1. polar orthorhombic (Pca21) HfO2 with Pr on 12.5% of the cation sites and compensating vacancies on 3.12% of the O sites, stress-free, Hf28Pr4O62 SQS supercell, one configuration: r2SCAN+rVV10 (remark: the polar phase is strongly distorted) average AIM (Bader) charge of Pr 2.22 e, average AIM (Bader) charge of Hf 2.72 e, average AIM (Bader) charge of O -1.37 e